First-principles data

r2SCAN meta-GGA run on TaMo3S8, 2D sheet finished: density of states N(E) averaged over approximately EF ± 0.2 eV = 0.239 states/eV per atom
MACE-MPA-0 (machine-learned potential) run on HfZr3O8 (space group C2/c) finished: highest zone-center phonon frequency of the computed cell = 683.5 1/cm, energy relative to the Amm2 ordering = -0.329 meV atom⁻¹
DFT (PBEsol) run on MnFe2Ni3 (space group P2/m) finished: magnetic moment per atom = 1.5 μB per atom
AM05 run on Sr2NbZrS2O4 (space group I4/m) finished: cell volume per atom = 17 Å³/atom
HSEsol run on CuPt-ordered InGaAs2 (space group R3m) finished: calculated band gap = 0.4 eV [measured: Ga0.5In0.5As (alloy): band gap = 0.8 eV (polycrystal, 100 K, direct, n = 5e16 to 2.5e18 cm-3, photoconductivity)]
GFN1-xTB (tight binding) run on CdZnGa4O8 (space group C2/m), +1% biaxial strain in the (001) plane finished: energy difference ΔE with respect to the unstrained lattice = 1.196 meV atom⁻¹, mean in-plane stress (negative in compression) = 1.650 GPa
DFT (PBEsol) run on Sr2HfTiO6 (space group Pmm2), -1.2% biaxial strain in the (001) plane finished: cell volume per atom = 13 Å³/atom
DFT (PBEsol) run on InSbSeTe2, 2D sheet, lattice parameters set to BiSbSeTe2 values (remark: doubtful) finished: E_vac − E_CBM = 4.9 eV
GW (G0W0@PBE) run on Ga2AlP3 (space group P3m1), +2% strain applied along the [0001] axis finished: calculated lowest direct bandgap = 2.647 eV
DFT-LDA run on BiAlO3 (space group R3m), under biaxial strain of +1% in the (0001) plane finished: hole conductivity effective mass (directional harmonic mean) = 1.387 m₀, energy difference ΔE with respect to the unstrained lattice = 2.880 meV atom⁻¹, mean in-plane stress (negative in compression) = 4.212 GPa
DFT (PBE) run on Ruddlesden–Popper Ba3Zr2O7 (remark: doubtful: it includes the strain energy of another functional's geometry) finished: formation energy from the elements = -3.2 eV per atom
PET-OMAD-S (machine-learned potential) run on CSi9 (space group R3m) finished: bulk modulus B = 97 GPa